DFT results

compound & space group & method & density of states within about 0.2 eV of the Fermi level [states/eV per atom] \\
\hline
VIr & Cmcm & r2SCAN+SOC & 0.558 \\